First-principles data

We ran r²SCAN+U on ScGa2MoO6 [C2/c, No. 15] and found that its rms vibrational amplitude of Mo in the a direction at 298 K is 0.062 Å, its Mo rms displacement from equilibrium along b, ⟨u_b²⟩^(1/2), at 298 K is 0.058 Å, its 298 K rms displacement ⟨u_c²⟩^(1/2) of molybdenum atoms is 0.055 Å, its rms vibrational amplitude of O in the a direction at 298 K is 0.081 Å, its O rms displacement from equilibrium along b, ⟨u_b²⟩^(1/2), at 298 K is 0.077 Å and its 298 K rms displacement ⟨u_c²⟩^(1/2) of oxygen atoms is 0.072 Å.
When ZrGa [I41/amd] is calculated with r2SCAN, the 298 K rms displacement ⟨u_c²⟩^(1/2) of zirconium atoms is 0.067 Å, the rms thermal displacement of Zr atoms normal to the c axis at 298 K is 0.070 Å, the 298 K rms displacement ⟨u_c²⟩^(1/2) of gallium atoms is 0.073 Å and the rms thermal displacement of Ga atoms normal to the c axis at 298 K is 0.072 Å.